| crystal | space group | system | theory | result | expt. |
|---|---|---|---|---|---|
| chalcopyrite LiGaSe2 | - | - | r²SCAN | density 4.17 g/cm³; energy above competing phases -83 meV/atom; cohesive energy 3.43 eV/atom | LiGaSe2 (Pna21): density 4.24 g/cm³ (single crystal, calculated from X-ray cell) |
| Na2Bi2Sc3F17 | P-1 | no spin | r2SCAN+rVV10 | density 4.34 g/cm³; cohesive energy 4.96 eV/atom | - |
| B2 IrAl | Pm-3m | - | PBE | density 13.27 g/cm³; energy above competing phases -294 meV/atom; cohesive energy 6.31 eV/atom; states at Fermi level 0.21 per eV per atom | density 13.709 g/cm³ (X-ray) |
| K2LiOsO6 | Fmm2 | - | r²SCAN | density 4.68 g/cm³; energy above competing phases 74 meV/atom; cohesive energy 4.29 eV/atom | - |
| Ta2GaC | R3m | - | r²SCAN | density 13.02 g/cm³; cohesive energy 7.17 eV/atom; states at Fermi level 0.341 per eV per atom | Ta2GaC (P63/mmc): density 13.05 g/cm³ (theoretical density from lattice parameters) |
| Ca2ThTe4 | C2/m | - | r2SCAN+rVV10 | density 5.39 g/cm³; cohesive energy 4.59 eV/atom | - |
| CaCu5-type LaNi5 | P6/mmm | - | r²SCAN | density 8.56 g/cm³; energy above competing phases -42 meV/atom; cohesive energy 4.77 eV/atom; states at Fermi level 0.70 per eV per atom | density 8.27 g/cm³ (CaCu5 type, from unit cell) |
| TlNbF6 | R-3 | no spin | r2SCAN+U | density 4.43 g/cm³ | - |
| K2Ti6O12S | C2/m | - | r2SCAN+rVV10 | density 3.42 g/cm³; energy above competing phases 27 meV/atom; cohesive energy 6.36 eV/atom | - |
| CoS2O7 | C2 | - | r2SCAN+U | density 3.21 g/cm³; energy above competing phases -25 meV/atom | - |
| Cs2NiF5 | P4/mmm | - | PBE+U | density 3.93 g/cm³ | - |
| RbTaF6 | R-3m | - | r²SCAN | density 4.69 g/cm³; energy above competing phases -54 meV/atom; cohesive energy 5.27 eV/atom | - |
| ScZr2Sb | P42/mmc | - | r²SCAN | density 6.53 g/cm³; energy above competing phases 144 meV/atom; cohesive energy 4.97 eV/atom; states at Fermi level 0.95 per eV per atom | - |
| Cs4SrCl6 | R-3c | - | r2SCAN+rVV10 | density 3.37 g/cm³; energy above competing phases 15 meV/atom; cohesive energy 3.67 eV/atom | - |
| AgI2 | P-3m1 | - | r2SCAN+rVV10 | density 6.37 g/cm³; energy above competing phases 66 meV/atom; cohesive energy 2.14 eV/atom; states at Fermi level 1.41 per eV per atom | - |
| Eu4Bi2O | I4/mmm | - | r2SCAN+rVV10 | density 8.54 g/cm³; energy above competing phases -46 meV/atom; cohesive energy 4.23 eV/atom; states at Fermi level 0.07 per eV per atom | - |
| Mo4SiP3 | P-6m2 | - | r²SCAN | density 7.20 g/cm³; energy above competing phases 35 meV/atom; cohesive energy 5.27 eV/atom; states at Fermi level 0.47 per eV per atom | - |
| SrLuInBr6 | P312 | - | PBE | density 3.99 g/cm³; energy above competing phases 3 meV/atom; cohesive energy 3.51 eV/atom | - |
| Tl2PtCl6 | Fm-3m | - | r²SCAN | density 5.68 g/cm³; energy above competing phases -117 meV/atom; cohesive energy 2.95 eV/atom | density 5.76 g/cm³ (290 K) |
| AgCl | P3m1 | - | r²SCAN | density 5.00 g/cm³; energy above competing phases 40 meV/atom; cohesive energy 2.69 eV/atom | AgCl (Fm-3m): cohesive energy 127 kcal/mol (six-coordinate structure); AgCl (face centered cubic, Fm-3m): density 5.56 g/cm³ |
| Th2Pt2In | P4/mbm | - | r²SCAN | density 13.34 g/cm³; energy above competing phases -29 meV/atom; cohesive energy 6.33 eV/atom; states at Fermi level 0.63 per eV per atom | - |
| Li4(PO4)Br | P4/nmm | - | PBE | density 2.86 g/cm³; energy above competing phases 179 meV/atom; cohesive energy 4.44 eV/atom | - |
| Cs2CoCrS4 | C2 | - | r²SCAN | density 3.55 g/cm³; energy above competing phases -17 meV/atom; cohesive energy 3.74 eV/atom | - |
| GdPt2 | Imma | - | r²SCAN | density 14.87 g/cm³; cohesive energy 6.17 eV/atom; states at Fermi level 0.50 per eV per atom | - |
| Mo2C | Pbcn | - | r²SCAN | density 9.09 g/cm³; energy above competing phases -27 meV/atom; cohesive energy 6.42 eV/atom; states at Fermi level 0.51 per eV per atom | density 9.18 g/cm³ (orthorhombic, 298 K); Mo2C (β, hexagonal, P63/mmc): cohesive energy 7.18 eV per atom (atomization energy from thermochemical data at 298 K) |
| Y2NiRuO6 | P21/c | - | r2SCAN+U | density 6.37 g/cm³; energy above competing phases 12 meV/atom | - |
| Cs3W2I9 | R3m | - | r2SCAN+rVV10 | density 5.64 g/cm³; cohesive energy 3.13 eV/atom | - |
| Ca2Co4GaP3 | P4mm | - | r²SCAN | density 5.45 g/cm³; cohesive energy 4.34 eV/atom; states at Fermi level 0.40 per eV per atom | - |
| BaBiF6 | C2 | - | r2SCAN+rVV10 | density 6.60 g/cm³; energy above competing phases 44 meV/atom; cohesive energy 4.32 eV/atom | - |
| LaOsBe12 | Fm-3c | - | r2SCAN+rVV10 | density 4.67 g/cm³; energy above competing phases 218 meV/atom; cohesive energy 4.23 eV/atom; states at Fermi level 0.46 per eV per atom | - |
| Hf(TeO3)2 | P21/c | - | PBE | density 4.51 g/cm³; energy above competing phases 16 meV/atom; cohesive energy 5.14 eV/atom | - |
| ThNiAl2Si | I4mm | - | r²SCAN | density 7.00 g/cm³; energy above competing phases -31 meV/atom; cohesive energy 5.20 eV/atom; states at Fermi level 0.40 per eV per atom | - |